First-principles data

Task: estimate the WC result for Ti2Ta2Co (space group I4/mmm) (remark: doubtful: the average over energy may be far from the value at the Fermi level itself, and can even change the other way).
Answer: density of states within about 0.4 eV of the Fermi level 1.139 states/eV per atom

Task: estimate the r2SCAN meta-GGA result for Y2CoPdC (space group P4/mmm).
Answer: density of states within about 0.4 eV of the Fermi level 0.458 states/eV per atom

Q: What does HSE06 hybrid DFT give for In_Al in La6AlBi (space group P4/mmm) (1 of 4 replaced)?
A: The density of states within about 0.4 eV of the Fermi level is 1.004 states/eV per atom.

Q: What does HSE06 hybrid DFT give for N_B (next to 5 B and 1 C) in B13C2 (space group R-3m) (1 of 52 replaced)?
A: The density of states within about 0.4 eV of the Fermi level is 0.120 states/eV per atom.